DFT results

## amorphous In-Ga oxide (In:Ga = 3:1), O atom (neighbours Ga at 1.91 Å (which has 4 O), In at 2.21 Å (6 O), In at 2.21 Å (5 O), In at 2.25 Å (5 O)), defect-free, quenched sample 8
HSE06 ΔSCF on r2SCAN geometries results
remark: not checked against measurements; a learned potential made the glass
O 1s core-level binding energy shift relative to the O average in the defect-free film: 0.62 eV

## TiN(111)/o-Hf₀.₅Zr₀.₅O₂/TiN(111) capacitor, O atom (bonded to 1 Zr at 2.02 Å and 3 Ti at 2.07 to 2.12 Å; 2.9 Å from the defect's centre; 1.1 Å outside the electrode's outer plane that the polarization points towards) at Cl on O's site (1.6 Å into the orthorhombic Hf0.5Zr0.5O2 from the electrode's outer plane that the polarization points towards) in a stack
r2SCAN ΔSCF results
remark: atoms' shifts narrowly missed their lab check; one small model of the interface; includes a wider rearrangement of the stack; atoms move off their sites; the stack's own moments are left out
XPS binding-energy shift of O 1s from the same atom's defect-free value: 0.31 eV

## amorphous HfO₂ sandwiched between W(110) electrodes with 6.2 additional O atoms/nm², added O atom (bonded to 3 W at 2.03 to 2.08 Å; 1.3 Å outside the electrode's outer plane) at interstitial O (1.3 Å outside the electrode's outer plane) in a stack
PBEsol ΔSCF on r2SCAN geometries results
remark: atoms' shifts narrowly missed their lab check; one small model of the interface; the stack has a lower, rebuilt form; includes a wider rearrangement of the stack; the shift's zero is unsure by a few tenths of an eV
O 1s CLS vs. the mean BE 3–5.5 Å from the metal in defect-free a-HfO₂: -0.40 eV
O 1s ΔBE, initial-state part (ref. mean line 3–5.5 Å from the metal in defect-free a-HfO₂): 0.50 eV
O 1s final-state shift relative to the mean line of defect-free amorphous HfO₂ between 3 and 5.5 Å from the metal: -0.90 eV

## a-In-Zn-O (cation ratio In:Zn = 2:1), O atom (neighbours Zn at 1.94 Å (which has 4 O), In at 2.05 Å (4 O), In at 2.10 Å (5 O); 3.28 Å from the defect) at an O vacancy holding one H (charge +1; as H on metal; the missing O was bonded to 1 In and 2 Zn; nearest metals Zn at 1.9 Å, In at 1.9 Å, Zn at 2.4 Å, In at 3.4 Å and In at 3.5 Å)
r2SCAN ΔSCF results
remark: not checked against measurements; a learned potential made the glass; without the cell's charged background, about 0.2 eV higher per unit of positive charge
O 1s core-level binding energy shift relative to the O average in the defect-free film: -0.18 eV

## amorphous In-Ga oxide (In:Ga = 1:5), O atom (neighbours Ga at 1.88 Å (which has 5 O), In at 2.01 Å (4 O), In at 2.09 Å (6 O)), defect-free, quenched sample 7
r2SCAN ΔSCF results
remark: not checked against measurements; a learned potential made the glass
O 1s core-level binding energy shift relative to the O average in the defect-free film: 0.01 eV

## α-OSn [P4/nmm, tetragonal], defect pair of a tin vacancy and an yttrium atom occupying a tin lattice site, charge -1, atom: O with 2 Sn at 2.12 to 2.25 Å, 1 Y at 2.18 Å and 1 O at 2.62 Å, part of the defect
PBEsol ΔSCF on r2SCAN geometries results
remark: such values missed their lab check
O 1s core-electron binding energy shift (ΔCEBE) relative to the pristine lattice: -0.77 eV

## a-Al₂O₃/a-SiO₂ stack, O atom (bonded to 2 Si at 1.59 to 1.62 Å with an angle of 143°; 3.4 Å from the defect's centre; 1.0 Å into the amorphous SiO2 from the interface) at interstitial H (charge +1; 2.3 Å into the amorphous SiO2 from the interface) in a stack
r2SCAN ΔSCF on HSE06 geometries results
remark: atoms' shifts narrowly missed their lab check; one small model of the interface; includes a wider rearrangement of the stack
XPS binding-energy shift of O 1s from the same atom's defect-free value: 0.41 eV

## a-Al₂O₃/a-InGaZnO₄ stack, O atom (bonded to 2 Ga at 1.89 to 1.97 Å and 1 Zn at 2.03 Å; 2.3 Å from the defect's centre; 2.3 Å into the amorphous InGaZnO4 from the interface) at N on O's site with added H (charge 0; 0.7 Å into the amorphous InGaZnO4 from the interface) in a stack
r2SCAN ΔSCF on HSE06 geometries results
remark: atoms' shifts narrowly missed their lab check; one small model of the interface; includes a wider rearrangement of the stack
XPS binding-energy shift of O 1s from the same atom's defect-free value: -0.33 eV

## a-In-Ga-O (cation ratio In:Ga = 1:1), O atom (neighbours Ga at 1.89 Å (which has 4 O), Ga at 2.15 Å (5 O), In at 2.22 Å (5 O), In at 2.38 Å (4 O); 2.68 Å from the defect) at interstitial H (charge -1; as H on metal; nearest metals Ga at 1.7 Å, In at 1.8 Å, Ga at 2.7 Å, In at 3.1 Å and Ga at 3.3 Å)
LAK ΔSCF on r2SCAN geometries results
remark: not checked against measurements; a learned potential made the glass; usually not the lowest form at this charge; includes a lasting rearrangement of the glass; without the cell's charged background, about 0.2 eV higher per unit of positive charge
O 1s core-level binding energy shift relative to the O average in the defect-free film: 0.52 eV

## MgO, defect pair of a boron atom occupying a magnesium lattice site and an aluminum atom occupying a magnesium lattice site, charge +2, atom: O with 1 B at 1.41 Å and 4 Mg at 2.17 to 2.25 Å, 1.4 Å from the defect
PBEsol ΔSCF on r2SCAN geometries results
remark: such values missed their lab check
O 1s core-electron binding energy shift (ΔCEBE) relative to the pristine lattice: 2.52 eV

## clean monoclinic HfO₂(001) surface, O atom (bonded to H and C, and to Hf of the surface; donating an H bond to O) of intact adsorbed hexafluoroacetylacetone (enol), adsorbate coverage of 0.95 per nm²
PBEsol ΔSCF on r2SCAN+rVV10 geometries results
remark: not checked against measurements; the surface is metastable, as it has a lower form; at best metastable, as a reacted form is lower; a bond of the surface opens
ΔEB(O 1s) relative to O bonded to H and C in the free Hhfac molecule: -1.95 eV

## a-In-Zn-O (cation ratio In:Zn = 1:5), O atom (of a hydroxyl; neighbours Zn at 1.93 Å (which has 4 O), Zn at 1.93 Å (4 O); H at 1.022 Å; 1.02 Å from the defect) at interstitial H (charge -1; as a hydroxyl; nearest metals Zn at 2.4 Å, Zn at 2.6 Å, Zn at 2.7 Å, Zn at 2.9 Å and Zn at 3.0 Å)
r2SCAN ΔSCF results
remark: a learned potential made the glass; it may ionize in a larger cell; metals trap two of the electrons, and in HSE06 such forms are almost never as stable as charge +1; without the cell's charged background, about 0.2 eV higher per unit of positive charge
O 1s core-level binding energy shift relative to the O average in the defect-free film: 0.34 eV

## β-Ga₂O₃, defect pair of hydrogen at an interstitial site and a calcium atom occupying a gallium lattice site, charge 0, on the Ga site with 6 O at 1.94 to 2.07 Å, atom: O with 1 H at 1.01 Å, 2 Ga at 1.90 to 2.07 Å and 1 Ca at 2.32 Å, 1.0 Å from the defect
PBEsol ΔSCF on r2SCAN geometries results
remark: such values missed their lab check
oxygen 1s core-electron binding energy minus its value at the same site in the defect-free lattice: 1.48 eV
O 1s core-level binding energy shift relative to the average over O sites in the perfect crystal: 1.26 eV

## HfZrO4 [Pc], Mg on Hf's site next to Y on Zr's site, polar orthorhombic phase, Hf and Zr in alternate (001) planes, charge -1, atom: O with 1 O at 1.50 Å, 1 Mg at 2.22 Å, 1 Y at 2.29 Å and 1 Zr at 2.34 Å, 2.2 Å from the defect
r2SCAN ΔSCF results
remark: such values missed their lab check
oxygen 1s core-electron binding energy minus its value at the same site in the defect-free lattice: 2.26 eV
O 1s core-level binding energy shift relative to the average over O sites in the perfect crystal: 2.04 eV
initial-state O 1s binding-energy shift with respect to the corresponding site in the pristine crystal: 2.12 eV
final-state term of the O 1s CLS (referenced to the equivalent site in the defect-free bulk): 0.14 eV

## a-InGaZnO (In:Ga:Zn = 1:4:1), O atom (of a hydroxyl; neighbours Ga at 1.88 Å (which has 4 O), In at 2.10 Å (6 O); H at 0.974 Å; 0.97 Å from the defect) at interstitial H (charge -1; as a hydroxyl; nearest metals Ga at 2.5 Å, Ga at 2.6 Å, In at 2.8 Å, Ga at 2.8 Å and Ga at 3.6 Å)
HSE06 ΔSCF on r2SCAN geometries results
remark: a learned potential made the glass; metals trap two of the electrons, and in HSE06 such forms are almost never as stable as charge +1; without the cell's charged background, about 0.2 eV higher per unit of positive charge
O 1s core-level binding energy shift relative to the O average in the defect-free film: 1.03 eV

## cubic O₃Y₂, defect pair of an oxygen vacancy and a silicon atom occupying an yttrium lattice site, charge -1, on the Y site with 6 O at 2.25 to 2.33 Å, atom: O with 1 Si at 1.73 Å and 3 Y at 2.38 to 2.42 Å, 1.7 Å from the defect
HSE06 ΔSCF on r2SCAN geometries results
remark: such values missed their lab check
O 1s core-electron binding energy shift (ΔCEBE) relative to the pristine lattice: 0.57 eV

## amorphous In-Zn oxide (In:Zn = 1:2), random atom, defect-free
r2SCAN ΔSCF results
remark: not checked against measurements; a learned potential made the glass
relative O 1s binding energy (O mean in the defect-free film set to zero), mean across the 6 sites with 3 In + 1 Zn coordination: 0.01 eV
relative O 1s binding energy (O mean in the defect-free film set to zero), mean across the 19 sites with 1 In + 3 Zn coordination: 0.06 eV
O 1s core-level shift (CLS) averaged over the 3 sites with 4 Zn as bonded neighbours and referenced to the mean O binding energy in the defect-free film: 0.35 eV
mean Zn 2p core-level binding-energy shift over 14 sites (relative to the Zn mean in the defect-free film): 0.11 eV
Zn 2p core-level binding energy shift relative to the Zn average in the defect-free film (minimum over 14 sites): -0.16 eV
XPS binding-energy shift of Zn 2p from the zinc average in the defect-free film (highest value among 14 sites): 0.66 eV

## Si(100)-(2×1) with one OH and one H coadsorbed on each dimer in a non-alternating arrangement along the row, O atom (in C4H12O4Ti; bonded to C and Ti, and to Si of the surface) of reacted Ti(OMe)4 (turned into C4H13O5Ti (with OH from the slab, on Si)), adsorbate coverage of 0.85 per nm²
PBEsol ΔSCF on r2SCAN+rVV10 geometries results
remark: not checked against measurements; the surface is metastable, as it has a lower form; other products may be lower
core-level O 1s binding-energy shift (relative to O bonded to C and Ti in gaseous Ti(OMe)4): 0.04 eV

## a-Al₂O₃/a-In₃GaZn₂O₈ stack, O atom (bonded to 1 H at 0.99 Å, 1 Zn at 2.00 Å and 2 In at 2.17 to 2.18 Å; bonded to the added H; 7.3 Å into the amorphous In3GaZn2O8 from the interface) at interstitial H (charge +1; 6.8 Å into the amorphous In3GaZn2O8 from the interface) in a stack
r2SCAN ΔSCF on HSE06 geometries results
remark: atoms' shifts narrowly missed their lab check; one small model of the interface
XPS binding-energy shift of O 1s from the same atom's defect-free value: 2.51 eV

## a-In-Zn-O (cation ratio In:Zn = 5:1), O atom (of a hydroxyl; neighbours Zn at 2.09 Å (which has 4 O), In at 2.19 Å (5 O), In at 2.28 Å (5 O); H at 1.016 Å; 1.02 Å from the defect) at interstitial H (charge -1; as a hydroxyl; nearest metals Zn at 2.5 Å, In at 2.7 Å, In at 2.9 Å, In at 2.9 Å and In at 3.1 Å)
HSE06 ΔSCF on r2SCAN geometries results
remark: a learned potential made the glass; it may ionize in a larger cell; metals trap two of the electrons, and in HSE06 such forms are almost never as stable as charge +1; includes a lasting rearrangement of the glass; without the cell's charged background, about 0.2 eV higher per unit of positive charge
O 1s core-level binding energy shift relative to the O average in the defect-free film: 0.90 eV

## a-InGaZnO (In:Ga:Zn = 2:1:1), O atom (of those within 4 Å) whose 1s level changes most at an O vacancy (charge 0)
r2SCAN ΔSCF results
remark: not checked against measurements; a learned potential made the glass; some sites may ionize in a larger cell; some sites include a lasting rearrangement of the glass
mean O 1s core-level binding-energy shift over 33 sites (relative to the O mean in the defect-free film): -0.04 eV
O 1s core-level binding energy shift relative to the O average in the defect-free film (minimum over 33 sites): -0.72 eV
XPS binding-energy shift of O 1s from the oxygen average in the defect-free film (highest value among 33 sites): 0.66 eV
site-to-site variation (1σ) in the O 1s core-level shift across 33 sites: 0.36 eV
average O 1s binding energy shift of the 6 O atoms coordinated by 2 In, 1 Ga and 1 Zn, with respect to the O average in the defect-free film: 0.20 eV

## a-Ga-Zn-O (cation ratio Ga:Zn = 1:1), O atom (neighbours Ga at 1.80 Å (which has 4 O), Zn at 1.93 Å (4 O), Zn at 1.93 Å (4 O); 3.3 Å from the defect) at an O vacancy holding one H (charge -1; as H on metal; the missing O was bonded to 2 Ga and 1 Zn; nearest metals Ga at 1.9 Å, Zn at 2.1 Å, Ga at 2.6 Å, Zn at 3.0 Å and Zn at 3.1 Å)
LAK ΔSCF on r2SCAN geometries results
remark: not checked against measurements; a learned potential made the glass; metals trap two of the electrons; without the cell's charged background, about 0.2 eV higher per unit of positive charge
O 1s core-level binding energy shift relative to the O average in the defect-free film: -0.31 eV

## a-HfO₂/a-In₃GaZn₂O₈ stack, O atom (bonded to 3 Ga at 1.87 to 2.00 Å and 1 Zn at 2.29 Å; 2.5 Å from the defect's centre; 4.9 Å into the amorphous In3GaZn2O8 from the interface) at an O vacancy with added F (charge +1; 2.8 Å into the amorphous In3GaZn2O8 from the interface) in a stack
r2SCAN ΔSCF on HSE06 geometries results
remark: atoms' shifts narrowly missed their lab check; one small model of the interface
XPS binding-energy shift of O 1s from the same atom's defect-free value: 0.70 eV

## a-InGaZnO (In:Ga:Zn = 1:1:2), random atom, pristine
LAK ΔSCF on r2SCAN geometries results
remark: not checked against measurements; a learned potential made the glass
relative O 1s binding energy (O mean in the defect-free film set to zero), mean across the 3 sites with 1 Ga + 3 Zn coordination: -0.05 eV
average O 1s binding energy shift of the 5 O atoms coordinated by 2 In, 1 Ga and 1 Zn, with respect to the O average in the defect-free film: 0.00 eV
relative O 1s binding energy (O mean in the defect-free film set to zero), mean across the 6 sites with 2 In + 2 Zn coordination: -0.11 eV
relative O 1s binding energy (O mean in the defect-free film set to zero), mean across the 3 sites with 3 In + 1 Zn coordination: -0.19 eV
average O 1s binding energy shift of the 6 O atoms coordinated by 1 In, 1 Ga and 2 Zn, with respect to the O average in the defect-free film: 0.04 eV